First-principles data

With r²SCAN, we obtain for BaYNO (Pca2_1, no. 29) a cell volume per atom of 21.0 A^3/atom.
With MACE-MPA-0 (machine-learned potential), we obtain for Mg2La2Sb2O (I4/mmm, no. 139) a cell volume per atom of 23.9 A^3/atom.